Computed values

According to HSE06, ZnSn(BO₃)₂ (R3̄, #148) has a magnetic moment of 0.00 μB per atom. According to r²SCAN+rVV10, Hf2AsTe2 (R-3m) has a magnetic moment of 0.00 μB per atom. At the r²SCAN+D4 level, PrUTe6 (Amm2) (remark: 4f moments left out; the magnetic order is undecided) shows a magnetic moment of 0.34 μB per atom. At the r2SCAN level, LiZr₄Te₈ (C2/m, #12) shows a magnetic moment of 0.00 μB per atom. At the r²SCAN+rVV10 level, triclinic CaSi₂O₅ shows a magnetic moment of 0.00 μB per atom. According to r²SCAN+rVV10, KSrDyWO₆ (F4̄3m, #216) (remark: 4f moments left out) has a magnetic moment of 0.00 μB per atom. At the r2SCAN level, BaPd2O4 (I41/a) shows a magnetic moment of 0.28 μB per atom. At the r²SCAN+rVV10 level, FeB₄ (Pnnm, #58) (remark: the magnetic order is undecided) shows a magnetic moment of 0.03 μB per atom. At the r²SCAN+U level, Mg3NiO4 (R-3m) (remark: the magnetic order is undecided) shows a magnetic moment of 0.25 μB per atom. According to r²SCANh, Ca₂Ge (Pnma, #62) has a magnetic moment of 0.00 μB per atom. At the rev-vdW-DF2 level, rhombohedral K₂Sn₂O₃ shows a magnetic moment of 0.00 μB per atom. At the r2SCAN level, Rb₂O₂ (Immm, #71) shows a magnetic moment of 0.00 μB per atom. At the r2SCAN level, Pr₃ScCo₈As₈ (P4/mmm, #123) (remark: 4f moments left out; the magnetic order is undecided) shows a magnetic moment of 0.00 μB per atom. At the r²SCAN+rVV10 level, YCoSn (Pnma, #62) shows a magnetic moment of 0.00 μB per atom. At the r2SCAN level, NdNiGe₂ (Cmcm, #63) (remark: 4f moments left out) shows a magnetic moment of 0.00 μB per atom. According to HSE06, Ba₇SrNb₄V₄O₂₄ (I4̄2m, #121) has a magnetic moment of 0.00 μB per atom.